At the at 532 nm, r²SCAN carried to HSE06's gap by Miller's rule level, NOP (P3₂) (wavelength: 532) shows a maximum phase-matched d_eff at 532 nm of 0.00 pm/V, a phase-matched second-harmonic figure of merit d_eff²/n³ at a fundamental wavelength of 532 nm of 0.00 pm²/V², a powder SHG coefficient at 532 nm of 1.56 pm/V and a second-order nonlinear coefficient d at 532 nm for identically polarised fields, maximised over direction of 2.09 pm/V.